Calculated properties

formula, space group, case, method, result
MnB2, "P6/mmm, No. 191", "F incorporated on the B sublattice (F_B), 1 in 16", DFT-PBEsol, a 3.010 Å; lattice parameter c 2.933 Å; average distance from the dopant site to its 3 nearest neighbors 2.044 Å; relative change in volume per atom 3.335 %
NiSrO3, "P6_3mc, No. 186", -, DFT-PBEsol, electron effective mass m* 1.53 m₀
RhBaF6, "R-3m, No. 166", -, r2SCAN+SOC, maximum local spin moment 0.659 μB; maximum on-site orbital magnetic moment (absolute value) 0.124 μB
MoNb4S10, "R3m, No. 160", "neutral missing Nb atom (V_Nb) (site 3 of 4), 45-atom cell, from the pure elements", r2SCAN+D3(BJ)-ATM, formation energy 5.66 eV